{"compound": "Ag2ErHoSe4", "space_group": "Cmm2", "method": "r2SCAN", "hole effective mass along [001] [m_0]": 0.57, "mh* (∥ a) [m_0]": 0.58, "b-axis hole effective mass [m_0]": 0.58}
{"compound": "IrPt3S8", "space_group": "R-3m", "method": "r²SCAN+rVV10", "avg. Im ε_inter for λ from 800 to 2500 nm": 7.7}
{"compound": "Hf4C2Bi", "space_group": "R-3m", "method": "r2SCAN", "400–700 nm absorption cross section per volume of a sphere in water in the small-particle limit [μm²/μm³]": 21, "700–1350 nm absorption cross section per volume of a sphere in water in the small-particle limit [μm²/μm³]": 4.6}
{"compound": "Ce2KCl6", "space_group": "C2/c", "method": "r²SCAN+U", "avg. Bader vol. (K) [Å^3]": 21.4, "avg. Bader vol. (Ce) [Å^3]": 21.0, "avg. Bader vol. (Cl) [Å^3]": 31.0}
{"compound": "Y3Cu", "space_group": "Immm", "method": "r2SCAN", "unscreened free-electron (Drude) plasma energy [eV]": 3.10, "smallest principal Drude plasma energy ħω_p [eV]": 2.49, "energy of the lowest plasmon mode [eV]": 11.93, "plasmonic figure of merit −ε′/ε″ at 633 nm": 0.06, "solar-weighted absorptance of an optically thick sample [%]": 44, "visible light transmittance of a 10 nm film [%]": 31}
{"compound": "A15 PtMo3", "space_group": "Pm-3n", "method": "r2SCAN", "Mo-site Vzz [×10²¹ V/m²]": 4.77, "EFG asymmetry parameter η at the Mo site": 0.00, "magnitude of CQ(Mo) [MHz]": 2.54, "highest Mo NQR frequency [MHz]": 0.761, "Pt-site Vzz [×10²¹ V/m²]": 0.00}
{"compound": "Ti3TaC4", "space_group": "Pm-3m", "method": "r2SCAN", "shear elastic modulus [GPa]": 217, "elastic modulus [GPa]": 520, "Poisson ratio": 0.20, "density [g/cc]": 7.43, "bulk modulus B [GPa]": 286, "Ranganathan–Ostoja-Starzewski anisotropy index": 0.01}
{"compound": "Ni3Fe5Y2B2", "space_group": "P6mm", "method": "r2SCAN", "shear elastic modulus [GPa]": 86.4, "elastic modulus [GPa]": 218, "Poisson ratio": 0.26, "density [g/cc]": 7.03, "bulk modulus B [GPa]": 151, "Ranganathan–Ostoja-Starzewski anisotropy index": 0.06}
{"compound": "Bi2ScCs3", "space_group": "Ibam", "method": "r²SCAN+rVV10", "magnitude of CQ(Bi) [MHz]": 142, "highest Bi NQR frequency [MHz]": 23.4}
{"compound": "CdCoF6", "space_group": "R-3", "method": "r²SCAN+U", "linear pressure coefficient of Eg [meV/GPa]": -36.1, "computed dE_g/d ln V [eV]": 1.17, "computed hydrostatic deformation potential of the lowest direct gap (dE/d ln V) [eV]": 0.99, "logarithmic volume derivative of the magnetic moment": 0.18, "bulk modulus B [GPa]": 32.5}
{"compound": "SmLa2Na3S6", "space_group": "C2/m", "method": "HSE06", "remark": "4f levels left out", "computed direct band gap [eV]": 3.47}
{"compound": "Zn3ScCa2", "space_group": "Cmmm", "method": "r2SCAN", "unscreened free-electron (Drude) plasma energy [eV]": 4.14, "smallest principal Drude plasma energy ħω_p [eV]": 3.31, "energy of the lowest plasmon mode [eV]": 12.18, "plasmonic figure of merit −ε′/ε″ at 633 nm": 0.29, "solar-weighted absorptance of an optically thick sample [%]": 39, "visible light transmittance of a 10 nm film [%]": 36}
{"compound": "W6V5Nb", "space_group": "Immm", "method": "r2SCAN", "shortest V–W bond length [Å]": 2.62, "shortest Nb–W bond length [Å]": 2.71}
{"compound": "Pt3Sm2Ge5", "space_group": "Ibam", "method": "r2SCAN", "absorptive part of the interband relative permittivity at 3 eV": 15, "absorptive part of the interband relative permittivity at 5 eV": 8.2}
{"compound": "PaCuKSe3", "space_group": "Cmcm", "method": "HSE06", "computed energy band gap [eV]": 2.1}
{"compound": "RuTlRb2Cl6", "space_group": "I4/m", "method": "r²SCAN+rVV10", "⟨q_Bader⟩(Rb) [e]": 0.88, "⟨q_Bader⟩(Tl) [e]": 0.77, "⟨q_Bader⟩(Ru) [e]": 1.21, "⟨q_Bader⟩(Cl) [e]": -0.62}